compound	symmetry	functional	compression modulus [GPa]	measured
YLaTlRbSe4	No. 10	r2SCAN+rVV10	41	-
sanmartinite (WZnO4)	-	r2SCAN+rVV10	169	bulk modulus = 145 GPa (wolframite)
In31FeO48	No. 148	r2SCAN	169	-
Bi2Ba5S2	No. 36	r2SCAN+rVV10	29	-
ZnHfAs2	No. 122	r2SCAN+rVV10	70	-
Ti3TaN4	I4/mmm	r2SCAN	312	-
AuPtZr	No. 107	r2SCAN	180	-
MoSeS	P-3m1	r2SCAN+rVV10	51	-
NiCoMnGe	No. 129	r2SCAN	184	-
Ce2Sr6O9	No. 63	r2SCAN	96	-
Al3Ga32CdN36	No. 143	r2SCAN	194	-
Al9Co2La	No. 141	r2SCAN	109	-
Ga2SnGeTe2	R3m	r2SCAN+rVV10	31	-
In2Zn4CuLiTe8	No. 111	r2SCAN+rVV10	45	-
Ta11TcGe24	C222	PBEsol	167	-
IrNbSi2	No. 55	r2SCAN	230	-
Ga2IrCo3Ta2	No. 115	r2SCAN	225	-
PtTa	No. 123	r2SCAN	267	-
Pd2LaBa	No. 11	r2SCAN	46	-
FeMnSi	No. 62	r2SCAN	169	-
ZrLaGe2	No. 11	r2SCAN+rVV10	93	-
Mg4Sr3Si4	No. 139	r2SCAN	49	-
NiAs-type PtBi	P63/mmc	r2SCAN+rVV10	125	-
Sn3MgCu2S8	No. 166	r2SCAN+rVV10	79	-